First-principles data

Q: What does r²SCAN give for intermetallic PdAu (112) (space group I4₁/amd) (slab: large)?
A: The H adsorption energy (r2SCAN) is -0.51 eV, the ΔE_OOH* (r2SCAN) is 3.865 eV and the r²SCAN adsorption energy difference ΔE_H − ΔE_OOH is -4.38 eV.

Task: estimate the r²SCAN result for ScTi9N9 (space group P-1).
Answer: volume per atom 10.1 Å³ per atom

Task: estimate the r2SCAN+rVV10 result for GaSeCl (010) (space group Pnnm).
Answer: E_surf 0.12 J/m2

Q: What does r2SCAN+U give for Ni₈GaSn₈O₃(BO₃)₁₅ (space group R3) (remark: the magnetic order is undecided)?
A: The largest atomic magnetic moment is 1.74 Bohr magnetons, the magnetisation μ0M is 0.00 T and the min(E_non-FM) − EFM is 0.0 meV per magnetic atom.

Task: estimate the r²SCAN result for a S interstitial defect in Ta₃AlC₂ MAX phase.
Answer: S–host binding energy for a single guest atom -1.42 eV, relaxation volume of one S interstitial 15.0 Å³ and change in total magnetic moment of the cell on adding one S atom 0.00 Bohr magnetons

Q: What does r²SCAN give for intermetallic MgGa₅ (space group P6̄2m)?
A: The ρ is 5.67 g/cm³, the energy above the convex hull of competing phases is 148 meV/atom, the cohesive energy (E_coh) is 2.58 eV per atom and the DOS at EF is 0.37 per eV per atom.

Task: estimate the HSE06 result for spinel MgRh₂O₄.
Answer: minimum direct CB1–CB2 splitting near the CBM (HSE06, up to 5 eV) 0.00 eV

Task: estimate the r²SCAN result for intermetallic Pd₃AuSn₂ (space group P3̄m1).
Answer: net spin moment 0.00 μB/atom